formula & symmetry & case & functional & result \\
\hline
tetragonal ordered Mg$_{0.75}$Zn$_{0.25}$Se & No. 121 & - & SevenNet-0 (machine-learned potential) & lowest optical phonon frequency at Γ (imaginary shown as negative) 79.20 cm-1 \\
MgCdTe2 & P-4m2 & -1.5% biaxial strain in the (001) plane & GGA-PBEsol & lowest optical phonon frequency at Γ (imaginary shown as negative) 41.18 cm-1; κ$_{l}$,avg (300 K) 4.795 W/mK; κ$_{lat}$ ⊥ c at 300 K 4.825 W/mK; c-axis phonon thermal conductivity κ$_{ph}$ at T = 300 K 4.733 W/mK; lattice thermal conductivity (κ$_{xx}$ + κ$_{yy}$ + κ$_{zz}$)/3 at 300 K with one isotope per element 4.883 W/mK \\
MnRhPtAl & F-43m & - & r2SCAN meta-GGA & lowest optical phonon frequency at Γ (imaginary shown as negative) 160.9 cm-1 \\
tetragonal CuHg$_{2}$AlSe$_{4}$ & No. 121 & - & MACE-MPA-0 (machine-learned potential) & lowest optical phonon frequency at Γ (imaginary shown as negative) 28.64 cm-1 \\